Q: What does HSE06 on r2SCAN geometries give for an O atom (neighbours In at 2.04 Å (which has 6 O), In at 2.08 Å (5 O), In at 2.23 Å (3 O); 2.43 Å from the defect) at an O vacancy with one H 2.8 Å away (charge -1; as H on metal; the missing O was bonded to 3 In; the metals nearest to the vacant site are In at 1.4 Å, Zn at 2.0 Å, Zn at 2.4 Å, In at 2.5 Å and Zn at 3.2 Å) in amorphous oxide of In and Zn in the atomic ratio 2:1 (remark: such values missed their lab check; a learned potential made the glass; the structure isn't a minimum in HSE06; it may ionize in a larger cell; metals trap two of the electrons, and in HSE06 such forms are almost never as stable as charge +1)?
A: The quadrupole coupling C_Q of ¹⁷O is 4.16 MHz and the field-gradient asymmetry η is 0.11.

Task: estimate the DD-PBE0 on HSE06 geometries result for the Hf(Al)–Vac(O) pair in alpha-Al2O3 (charge -2, spin 1/2, about C1 symmetry, nucleus: Al with 5 O at 1.85 to 2.13 Å, 2.59 Å from the atom with the most spin).
Answer: quadrupole coupling eQVzz/h of ²⁷Al -16.9 MHz and net spin on the atom (in its Voronoi cell) 0.060 electrons

Task: estimate the r²SCAN result for GaN:Mg,Sn (25 and 25 cat%, respectively), layered hexagonal structure with the layers fixed flat (unstressed, disorder represented by a single Ga24Mg12Sn12N48 quasirandom cell) (remark: not checked against measurements).
Answer: energy relative to the wurtzite phase 290.5 meV per formula unit

Q: What does r²SCAN give for C on As's site next to interstitial H in cubic BAs (F-43m) (charge -1, C3v symmetry, local vibrational mode: the 7th highest of 7 found about its light atoms, 2-fold degenerate, in a phonon gap) (remark: its lab check passed, but had no case like this; further local modes may be missing)?
A: The harmonic wavenumber is 405 cm-1 and the harmonic wavenumber (¹³C in place of ¹²C at the defect's C) is 399 cm-1.

Q: What does r²SCAN give for an ordered alloy with C substituting for 1 of 32 Si atoms in Si (Fd-3m, no. 227) (neutral Si31C supercell, space group I-43m) (remark: good to about 1 Å³)?
A: The volume change per C atom (from the pure host) is -24.8 Å³.

Q: What does r²SCAN give for an O atom (bonded to 2 In and 2 Zn; 3.05 Å from the defect) (the higher in coupling of 2 such) at an O vacancy holding one H (charge -1; as H on metal; the missing O was bonded to 1 In, 1 Ga and 2 Zn; nearest metals Ga at 1.9 Å, Zn at 2.1 Å, In at 2.4 Å, Zn at 2.6 Å and In at 3.3 Å) in amorphous InGaZnO_x (In/Ga/Zn molar ratio 1/1/4) (remark: such values missed their lab check; a learned potential made the glass; it may ionize in a larger cell; metals trap two of the electrons, and in HSE06 such forms are almost never as stable as charge +1)?
A: The quadrupole coupling C_Q of ¹⁷O is 2.38 MHz and the field-gradient asymmetry η is 0.85.

Task: estimate the binary-encounter-Bethe (BEB) theory on G0W0 levels//ωB97X-D3(BJ) result for gaseous Al(SiH3)Cl2 (name: dichloro(silyl)aluminium) (remark: not checked against measurements).
Answer: total electron-impact ionization cross section at 12 eV 0.219 Å², total electron-impact ionization cross section at 15 eV 2.18 Å², total electron-impact ionization cross section at 20 eV 6.01 Å², total electron-impact ionization cross section at 30 eV 10.8 Å², total electron-impact ionization cross section at 50 eV 14.0 Å² and total electron-impact ionization cross section at 70 eV 14.2 Å²

Q: What does r2SCAN+rVV10 give for one cesium atom on an unsupported 1T-HfS2 monolayer with two sulfur vacancies, one on each side, at the closest possible distance (relaxed adsorption geometry)?
A: The Bader charge of Cs is 0.87 e, the Hirshfeld moment of Cs is 0.05 μB, the net spin moment is 1 μB, the shortest Cs-S distance is 3.66 Å and the shortest Cs-Hf distance is 4.15 Å.

Q: What does r²SCAN give for an O atom (bonded to 1 In and 3 Zn; 3.71 Å from the defect) at an O vacancy holding one H (charge -1; as H on metal; the missing O was bonded to 1 In and 3 Zn; nearest metals Zn at 1.7 Å, Zn at 1.9 Å, In at 2.1 Å, Zn at 2.6 Å and Zn at 2.9 Å) in amorphous In-Zn oxide (In:Zn = 1:5) (remark: such values missed their lab check; a learned potential made the glass; it may ionize in a larger cell; metals trap two of the electrons, and in HSE06 such forms are almost never as stable as charge +1; the sign means little, as η is near 1)?
A: The quadrupole coupling C_Q of ¹⁷O is -2.44 MHz and the field-gradient asymmetry η is 0.99.

Task: estimate the r2SCAN+rVV10 result for the etch step (*O)2SiF2 + COF2(g) → (*O)SiF3 + *OCOF (COF2 breaking the Si-O back bond; once the site has reacted with 1 HF) on SiO2 (amorphous, F coverage 4.1 nm⁻²) (at the Si atom initially bonded to two F (1.56, 1.57 Å) and two O (1.60, 1.60 Å), 1.60 Å bond cleaved, 1.45 nm² surface cell) (remark: one patch of a glass that a learned potential made; one site of one small amorphous model; the surface is metastable, as it has a lower form; charges from the smooth valence density).
Answer: total Bader charge of the atoms that came from the gas (at the transition state) -0.22 e and total Bader charge of the atoms that came from the gas (with the products adsorbed) -0.27 e

Q: What does binary-encounter-Bethe (BEB) theory on G0W0 levels//ωB97X-D3(BJ) give for gaseous Re(NMe2) (name: (dimethylamido)rhenium) (remark: not checked against measurements)?
A: The total electron-impact ionization cross section at 8 eV is 0.539 Å², the total electron-impact ionization cross section at 10 eV is 1.72 Å², the total electron-impact ionization cross section at 12 eV is 3.14 Å², the total electron-impact ionization cross section at 15 eV is 5.24 Å², the total electron-impact ionization cross section at 20 eV is 8.70 Å² and the total electron-impact ionization cross section at 30 eV is 13.1 Å².

Task: estimate the r2SCAN ΔSCF on r2SCAN+rVV10 geometries result for an F atom (bonded to B, and to Hf of the surface; F-B 1.45 Å, F-surface Hf 2.29 Å) of intact adsorbed BF3 on bare (001) surface of monoclinic HfO2 (adsorbate coverage of 0.95 per nm²) (remark: its lab check passed, but had no case like this; the surface is metastable, as it has a lower form; partly dissociated, with a bond stretched by over 18%; at best metastable, as a reacted form is lower; a bond of the surface opens).
Answer: core-level F 1s binding energy (from the vacuum level of the adsorbate-free surface, calibrated to one measured line) 692.20 eV

Q: What does r2SCAN on r2SCAN+rVV10 geometries give for a C atom (in C4H10Ga; bonded to 2 H, C and Ga; C-C 1.53 Å, C-Ga 1.98 Å) of the adsorbed product of the step O-H* + GaEt3 → O-GaEt2* + C2H6 on hydroxylated bixbyite In2O3(111) surface with 3.4 bridging OH groups per nm² (adsorbate coverage of 0.56 per nm²) (remark: the product may have lower forms)?
A: The Bader charge of C (ground state) is -0.34 e, the Bader charge of C (with the core hole, counting its charge) is -1.16 e and the adsorbate's gain of Bader electrons with the core hole (which overstates the charge transfer) is 0.15.

Q: What does RPBE//rev-vdW-DF2 give for CH3CH2CHCH2* dissociation to CH3CHCHCH2* + H* at the (100) surface of iridium?
A: The activation barrier from the adsorbed reactant is 0.42 eV and the energy of the transition state relative to the gas-phase reactant is -0.18 eV.

Q: What does HSE06 ΔSCF give for a Zn atom (bonded to 4 O at 1.94 to 2.14 Å; 2.8 Å from the defect's centre; 0.4 Å into the amorphous InGaZn4O7 from the interface) at an O vacancy with added F (charge +1; 1.0 Å into the amorphous InGaZn4O7 from the interface) in a stack of amorphous InGaZn4O7 with an amorphous Al2O3 overlayer (remark: atoms' shifts narrowly missed their lab check; one small model of the interface; includes a wider rearrangement of the stack)?
A: The core-level Zn 2p binding-energy shift (relative to the same atom without the defect) is 0.84 eV.

Q: What does r2SCAN-D4/SMD//B3LYP-D4 give for the aqueous cleavage of the Si-O bond of Si(OH)3-OB(OH)2 (a cluster model of borosilicate glass) by HF with HCl (3 additional explicit water molecules, 1 M preassociated etchant, alternative associative pathway, not the lowest path found) (remark: this method missed its lab check)?
A: The Gibbs energy barrier at 25 °C (largest rise from the reactants or any minimum reached first) is 46.0 kJ/mol.